Computed values

indium at the Σ7 (21-30)[0001] symmetric tilt grain boundary in hcp ruthenium, most stable site, one solute atom per 0.61 nm² / DFT (r2SCAN) / shortest In-Ru distance from the solute: 2.73 Å / Bader charge of the indium solute: 0.63 e / indium solute atomic volume from Voronoi analysis: 17.7 Å3